DFT results

At the rigid-ion Morse (force field) level, SnSiO4 (P-421m) (+1.5% biaxial strain in the (001) plane) shows a cell volume per atom of 10.3 Å³ per atom.

At the PBE+D3 level, alpha-AlNaO2 (-1% [1-100] uniaxial strain) shows a strain-induced change in total energy of 0.920 meV/atom and a longitudinal stress in uniaxial tension (+) or compression (−) of -3.134 GPa.

At the PBE level, C15 V2Hf (Fd-3m, no. 227) (remark: without LO-TO splitting) shows a highest Γ-point phonon frequency of 250 cm^-1.

According to PBE+D3(BJ), AlBNP (P-6m2) has a lowest zone-centre optic mode frequency (negative when imaginary) of 52.38 cm^-1.

According to PBE+D3(BJ), ZnMgTe2 (P-4m2, no. 115) has an effective mass of electrons of 0.13 m_e.

At the RPBE level, In3P2Sb (Imm2, no. 44) (remark: doubtful: so small a gap may close between the k-points) shows a computed bandgap energy of 0.06 eV.

At the r2SCAN level, LuAl3C3 (P63/mmc) shows a cell volume per atom of 12.1 Å³ per atom.

At the LDA level, LaSb5O12 (R-3m, no. 166) ((0001) biaxial strain, ε = +0.5%) shows an effective mass of electrons of 1.22 m_e.

According to HSE06@PBE, BiPd4Li2AsO8 (P4mm, no. 99) has a computed minimum vertical band gap of 2.068 eV.

According to PBEsol, m-ZrO2 (+1% [001] uniaxial strain) (remark: doubtful) has a mh* (harmonic average over directions) of 2.598 m_e.

At the revPBE level, MnTiSr2Se6 (Fm-3m, no. 225) (remark: doubtful: it includes the strain energy of another functional's geometry) shows a ΔHf of -0.94 eV per atom.

According to PBE, FePdB2 (Amm2) (-1.2% biaxial strain in the (001) plane) has a lattice constant a of 3.022 Å, a unit-cell edge length b of 3.050 Å, a c-axis length of 8.075 Å, a crystallographic density Dx of 8.207 g cm⁻³, an average nearest-neighbor distance of 1.993 Å and a minimum first-shell distance around Fe of 2.125 Å.

At the PBE level, HfRbCsF6 (P3m1, no. 156) shows a ΔHf of -3.42 eV per atom.

At the PBEsol level, Pb2GeSiO8 (Cmm2, no. 35) shows a cell volume per atom of 11.2 Å³ per atom.

According to WC, NbWC (P3m1, no. 156) has a cell volume per atom of 13.1 Å³ per atom.

At the PBE level, Pb4S3Te (P-1, no. 2) shows a lattice constant a of 4.344 Å, a unit-cell edge length b of 7.520 Å, a c-axis length of 7.528 Å, a crystallographic density Dx of 7.534 g cm⁻³ and an average nearest-neighbor distance of 3.037 Å.

At the PBEsol level, ZrNbN2 (Pmm2) shows a cell volume per atom of 11.3 Å³ per atom.

At the PBE+D3 level, Ga2In3P4As (R3m, no. 160) (pressure: 2 GPa) shows an effective mass of electrons of 0.06 m_e.

At the PBE level, Sn2Fe3Mn3 (P-6m2, no. 187) ((0001) biaxial strain, ε = -1.5%) shows a N(E) within ~0.2 eV of EF of 0.905 states/eV per atom, a degree of spin polarisation around EF of 11.12 %, a maximum local spin moment of 2.017 μB, a strain-induced change in total energy of 5.333 meV/atom and an average in-plane stress (tensile positive) of -4.304 GPa.

At the HSE06@PBE level, Sn3SiO8 (R-3, no. 148) shows a computed minimum vertical band gap of 3.041 eV.

According to PBE, Pb4TeSe3 (Pm-3m, no. 221) (-3.6% [111] uniaxial strain) has a lowest zone-centre optic mode frequency (negative when imaginary) of -31.28 cm^-1.

According to PBE, Si2GeP4 (P21/m) (+4.5% uniaxial strain along [001]) has a strain-induced change in total energy of 6.214 meV/atom and a longitudinal stress in uniaxial tension (+) or compression (−) of 1.851 GPa.

According to PBEsol, NiBaSTe (Pmm2, no. 25) (pressure: 1 GPa) has a lattice constant a of 4.481 Å, a unit-cell edge length b of 4.669 Å, a c-axis length of 9.258 Å, a crystallographic density Dx of 6.098 g cm⁻³, an average nearest-neighbor distance of 2.596 Å and a minimum first-shell distance around Te of 2.459 Å.

According to MACE-MPA-0 (machine-learned potential), OsNbLi2O6 (R-3, no. 148) has a lowest zone-centre optic mode frequency (negative when imaginary) of 133.6 cm^-1.

According to PBEsol, Ga3AlN2As2 (Cmm2) (on the lattice of Ga3AlN2P2) has a N(E) within ~0.2 eV of EF of 0.124 states/eV per atom.

At the PBEsol level, ZrTi7N8 (C2/m) shows a N(E) within ~0.4 eV of EF of 0.397 states/eV per atom.

At the PBE+D3(BJ) level, rock-salt LuS (Fm-3m) shows a N(E) within ~0.2 eV of EF of 0.409 states/eV per atom and a mean carrier speed at the Fermi energy of 9.455 10⁵ m/s.

At the WC level, rutile VO2 shows a net spin moment of 0.32 Bohr magnetons per atom.

At the MACE-MPA-0 (machine-learned potential) level, wurtzite-derived ZnSiN2 (+1.5% [100] uniaxial strain) shows a cell volume per atom of 10.7 Å³ per atom.

According to GFN1-xTB (tight binding), Ge3Si5 (Amm2, no. 38) ((100) biaxial strain, ε = -2%) (remark: doubtful: the gap is so narrow that the bands may be crossed or inverted) has a computed bandgap energy of 0.07 eV.

At the PET-OMAD-S (machine-learned potential) level, WPN3 (Amm2, no. 38) ((010) biaxial strain, ε = -1%) shows a strain-induced change in total energy of 3.665 meV/atom and an average in-plane stress (tensile positive) of -4.370 GPa.

At the PBE+D3(BJ) level, Sb2Cl3Br3 (Pm, no. 6) (remark: doubtful) shows an effective mass of electrons of 6.26 m_e.